We ran transition-state theory on rev-vdW-DF2//r2SCAN+rVV10 (no better than guessing on published processes) on the initial uptake of dichlorobis(cyclopentadienyl)hafnium after the inhibitor (dimethylamino)trimethylsilane (100 Pa; a layer with a one-molecule gap in each cell wherever it stays) on clean (111) surface of copper in comparison with amorphous HfO2 bearing 6.7 OH per square nanometer (precursor pressure at the surface 10 Pa) (remark: this method missed its lab check on sticking probabilities; first steps on ideal surfaces, not a film's selectivity; one patch of a glass that a learned potential made; the limits are for a further step that takes 1 s or no time; this approach missed its lab check on selectivity; uptake on Cu(111) may be too high; uptake on HfO2 is rough) and found that its lower limit of log10 r_uptake(Cu(111)) − log10 r_uptake(HfO2) at 150 °C is 2.5, its lower limit of log10 r_uptake(Cu(111)) − log10 r_uptake(HfO2) at 250 °C is 0.4, its upper limit of the log10 uptake-rate ratio Cu(111)/HfO2 at 150 °C is 9.4 and its upper limit of the log10 uptake-rate ratio Cu(111)/HfO2 at 250 °C is 7.5.